RPBE on rescaled r²SCAN geometries run on cobalt monosilicide (P2₁3, No. 198), freestanding (100) thin film (t = 1.75 nm), 32 atomic layers, both faces Co/Si-terminated and cut 0.87 Å above the next Co/Si layer, with 5.2 H atoms/nm² adsorbed in an ordered layer on the top face, 300 K, current along the more conductive in-plane <100> axis (remark: not checked against measurements; functionals differ widely on its moments) finished: ballistic Landauer conductance per width = 4.39 G₀/nm, Sharvin conductance per unit cross section GSh/A = 0.191 ×10¹⁵ S/m², ratio of ballistic conductance per cross-sectional area to that of the bulk = 2.53, conductivity ratio σ/σ_bulk assuming equal, constant relaxation times = 2.14, percentage of ballistic conductance carried by majority-spin electrons = 57 %, ballistic conductance ratio G/G_clean (same crystallographic direction) = 0.867
PBEsol on rescaled r²SCAN geometries run on TaN (Fm-3m), free-standing 0.88 nm thick (100) film, 4 atomic layers, 300 K, current along [011] (remark: not checked against measurements) finished: width-normalized ballistic conductance at ΔEF = -0.2 eV = 16.8 G₀/nm, width-normalized ballistic conductance at ΔEF = -0.1 eV = 16.9 G₀/nm, width-normalized ballistic conductance at ΔEF = +0.1 eV = 17.2 G₀/nm, width-normalized ballistic conductance at ΔEF = +0.2 eV = 17.6 G₀/nm